Sr4Co5Pd3Sn2Ge6 in Fmm2 by DFT-HSE06 → computed band gap 0.0 eV
ZnIrF6 in P-31c, No. 163 by SevenNet-0 (machine-learned potential) → elastic constant C44 15.51 GPa, Poisson's ratio (Hill average) 0.273, longitudinal speed of sound in a polycrystal 2.926 km/s, transverse speed of sound in a polycrystal 1.634 km/s, elastic Debye temperature 230.1 K
CH2P4 in P1, No. 1 by rev-vdW-DF2 → formation energy 0.3 eV per atom
BaSrCa2As2O in I4mm, No. 107 by MACE-MPA-0+D3(BJ) (machine-learned potential) → bulk modulus 51 GPa
Na4IrS4 in C2/m by DFT-r2SCAN (remark: not the ground state) → lowest optical phonon at the zone centre (negative if imaginary) 71.64 cm⁻¹
K2VI5Br in I4mm, No. 107 by DFT-PBEsol → largest spin moment on one atom 1.253 μB
Gd2CN2O2 in P-3m1, -0.8% biaxial strain in the (0001) plane by DFT-r2SCAN → net magnetic moment 2.0 μB per atom
Ti4N3 in I4/mmm, No. 139, 10 GPa by DFT-PBEsol → reflectance at 589 nm 56.12 %, refractive index at 589 nm 2.639, extinction coefficient at 589 nm 3.288, refractive index at 193 nm 2.019, extinction coefficient at 193 nm 1.800
Zr5Ru4Co in P4/mmm, No. 123, 3 GPa by DFT (LDA) (remark: doubtful) → density of states within about 0.2 eV of the Fermi level 0.487 states/eV per atom
YPdGeSi in Cmcm by MS0 → computed band gap 0.0 eV
Cs3H2F in Cmmm, No. 65 by SevenNet-0 (machine-learned potential) → transverse speed of sound in a polycrystal 1.062 km/s, elastic Debye temperature 110.7 K
AuCuPdSn in Ama2, No. 40 by DFT-r2SCAN → lattice constant a 4.596 Å, lattice constant b 9.936 Å, lattice constant c 5.749 Å, density 12.29 g/cm³, mean distance to the nearest neighbour 2.694 Å